Calculated properties

DD-r2SCAN gives a Re dopant on a Si site in low quartz (silica) (lowest-energy configuration for each charge state) (remark: the supercell may bias an open shell's anisotropy; not checked against measurements) a lowest principal value of the force dipole tensor at defect charge q = 0 (positive when it dilates the crystal) of 0.0 eV, a middle principal value of the elastic dipole tensor P_ij at q = 0 (positive = expands the crystal) of 2.7 eV and an elastic dipole tensor, max. principal value (q = 0, > 0 for expansion) of 7.1 eV.
DFT-HSE06 predicts that a Ti dopant on a Zn site in zinc telluride (ZnTe) (remark: spin-orbit coupling matters here, and is left out; less sure for a partly filled d or f shell; this method missed its lab check) has a (+/0) defect level above the top of the valence band of 0.65 eV and a (+/0) defect level below the bottom of the conduction band of 1.68 eV.
r2SCAN on HSE06 geometries predicts that Fe on Ga's site in wurtzite GaN (space group P63mc) (charge 0, spin 5/2, about C3v symmetry, nucleus: Ga with 4 N at 1.94 to 1.95 Å, 3.18 Å from the atom with the most spin, mean of 3 alike) (remark: the isotropic part lacks core polarization; in a test radical the isotropic part was over 25% off the all-electron value) has an isotropic hyperfine parameter a(⁶⁹Ga) of 7.35 MHz and an axial hyperfine coupling constant b of ⁶⁹Ga (with A∥ = a + 2b) of 1.03 MHz.
ωB97M-V/C-PCM//B3LYP-D4 predicts that the process HCl + SiH(OSiH3)3 → H2 + SiCl(OSiH3)3 in the aqueous phase (non-ionized species at 1 mol·L⁻¹ in pure water, solvent not modeled explicitly) (remark: checked against only a few measurements) has a reaction Gibbs energy Δ_rG at 25 °C of -78.4 kJ/mol.
rev-vdW-DF2 predicts that *HCO → *CH + *O over Cu(111) has a C-O bond length in the transition state (breaking bond) of 1.96 Å, a magnitude of the imaginary vibrational wavenumber at the saddle point, slab kept rigid of 407 1/cm, a net QTAIM charge on the adsorbate in the transition state of -1.14 e and an E_ZPE(TS) − E_ZPE(IS) of -0.05 eV.
PBEsol on HSE06 geometries predicts that the H-vacancy pair (H_i–Va_O) in ordered Hf0.5Zr0.5O2 (space group Pc) (polar orthorhombic phase, Hf and Zr in alternate (001) planes, charge -2, spin 1/2, on the O site with 1 Hf and 2 Zr at a mean 2.11 Å, about C1 symmetry, nucleus: Zr with 1 H at 2.10 Å and 6 O at 2.10 to 2.75 Å, 3.17 Å from the atom with the most spin) (remark: hardly checked against measurements for such a metal; the orbital term is left out, and may be large; the isotropic part lacks core polarization) has an anisotropic component (A∥ − A_iso)/2 of the ⁹¹Zr hyperfine tensor of -10.4 MHz.
rev-vdW-DF2 gives the dissociation of adsorbed Rh(C2H5)F3 into adsorbed Rh(C2H5)F2 and F on the Al/Rh-terminated RhAl(110) surface (remark: this method missed its lab check) a reaction barrier measured from the adsorbed reactant of 0.32 eV.
RPBE//r2SCAN+rVV10 predicts that the reaction HCl(g) → HCl(surface, split or whole) on AlN(10-10) (initially clean) + 6.5 HCl(ads) per nm² (0.93 nm² supercell) (remark: not checked against measurements) has an integral reaction energy at this coverage, averaged from zero coverage of -2.52 eV and a mean ΔE_rxn from 4.3 nm⁻² up to this coverage of -1.75 eV.